crystal & space group & method & formation energy from the elements [eV atom⁻¹] \\
\hline
monoclinic NiGaO(AsO₄) & C2/c, #15 & HSE06 hybrid DFT & -1.54 \\